Calculated properties

| Compound | Space group | Case | Theory | Remark | Result |
|---|---|---|---|---|---|
| V5MoSi2 | P-4m2, No. 115 | - | DFT-PBEsol | - | near-Fermi-level density of states (DOS, window half-width ≈ 0.2 eV) 1.236 states/eV per atom |
| MnCo2Mg3 | P4/mmm, No. 123 | in the MnCo2Tl3 lattice | DFT (LDA) | - | near-Fermi-level density of states (DOS, window half-width ≈ 0.2 eV) 1.041 states/eV per atom; degree of spin polarisation around EF -66.38 %; highest spin moment of any atom 4.421 μB |
| MnPtSi2 | P21, No. 4 | spin polarisation off | DFT-PBEsol | - | near-Fermi-level density of states (DOS, window half-width ≈ 0.2 eV) 0.860 states/eV per atom; E − EFM (FM-initialized reference) 73.85 meV per Mn atom |
| Mn2FeAs | F-43m | - | mBEEF | doubtful | near-Fermi-level density of states (DOS, window half-width ≈ 0.2 eV) 0.394 states/eV per atom; ⟨vF⟩ 3.085 10⁵ m/s; degree of spin polarisation around EF 98.97 %; highest spin moment of any atom 3.034 μB |
| PtS2F2 | C2/m | at 1.5 GPa | r2SCAN+rVV10 | - | near-Fermi-level density of states (DOS, window half-width ≈ 0.2 eV) 0.418 states/eV per atom |
| Ca2Ti2As2OCl2 | I4/mmm | - | DFT-r2SCAN | - | near-Fermi-level density of states (DOS, window half-width ≈ 0.2 eV) 0.247 states/eV per atom; degree of spin polarisation around EF 50.85 %; highest spin moment of any atom 0.588 μB |
| Ba2Mn2O5 | P4/mmm, No. 123 | - | DFT-HSE06 | not the ground state | near-Fermi-level density of states (DOS, window half-width ≈ 0.2 eV) 0.083 states/eV per atom; degree of spin polarisation around EF 100 %; highest spin moment of any atom 3.465 μB |
| FePdCu2 | I-4m2 | - | DFT-r2SCAN | - | near-Fermi-level density of states (DOS, window half-width ≈ 0.2 eV) 0.744 states/eV per atom; ⟨vF⟩ 2.746 10⁵ m/s; degree of spin polarisation around EF -67.95 %; highest spin moment of any atom 3.369 μB; mL (most magnetic element) 0.064 μB |